{"compound": "Ag3Sn", "system": "(100) surface slab, film thickness ~7 Å", "method": "r2SCAN+SOC", "density of states within about 0.2 eV of the Fermi level [states/eV per atom]": 0.298}
{"compound": "wolframite InTaO4", "space_group": "P2/c", "method": "DFT (PBEsol)", "calculated smallest direct gap [eV]": 3.838}
{"compound": "NbV3O8", "space_group": "#65", "system": "neutral O vacancy (site 3 of 3), supercell of 24 atoms", "method": "HSEsol", "net spin moment of the cell [μB]": 10, "largest spin moment on one atom [μB]": 1.400}
{"compound": "Fe3Si", "space_group": "Fm-3m", "system": "(110) surface, 7.9 Å film", "method": "DFT (PBE)", "net magnetic moment [μB/atom]": 1.45}